aminated monoclinic HfO2(001), with 3.8 bridging NH2 and 3.8 bridging OH per nm², then modified (added HF: 0.9 per nm²), recoil ejection of Hf(NH3) from the surface, kick along the outward normal to the group Hf(NH3) as a whole, which has 5 Hf-O and 1 Hf-F bonds to the surface and whose Hf lies 2.72 Å below the highest atom, 1.06 nm² cell at 0 K, one trajectory after a recoil of 19.27 eV by r2SCAN molecular dynamics (remark: may be off, as the trajectory didn't conserve energy well) → gain in potential energy (at 130.3 fs) 11.83 eV, gain in potential energy (at 161.8 fs) 11.98 eV, gain in potential energy (at 196.3 fs) 13.21 eV, gain in potential energy (at 241.3 fs) 14.47 eV, gain in potential energy (at 292.3 fs) 15.15 eV, gain in potential energy (at 347.8 fs) 13.06 eV
(100)-oriented Si slab with a 2×1 reconstruction and every dimer atom singly terminated by Cl, one impact of a neutral 50 eV Ar atom, incident at 55° from the normal, on a line that passes 0.91 Å from Cl 1.9 Å above the top and 1.65 Å from Si 1.2 Å below the top, slab at 0 K, depths below the host's highest atom, negative above it by r2SCAN molecular dynamics (remark: one trajectory, not a mean) → gain in potential energy (at 0.8 fs) -0.01 eV, gain in potential energy (at 5 fs) -0.01 eV, gain in potential energy (at 9.2 fs) 0.01 eV, gain in potential energy (at 13.4 fs) 0.02 eV, gain in potential energy (at 17.6 fs) 0.02 eV, gain in potential energy (at 21.7 fs) 0.12 eV